Computed values

Q: What does HSE06 give for the (010) surface of YSeO3F (P21/m) (d_slab = 3.5 Å)?
A: The mean NN distance is 1.867 Å, the geometric slab thickness excluding atomic radii is 2.483 Å and the separation of the closest pair of atoms is 1.698 Å.